| Crystal | Space group | Method | Formation energy per atom [eV atom⁻¹] |
|---|---|---|---|
| Zr4InGa11 | I4/mmm | DFT-r2SCAN | -0.45 |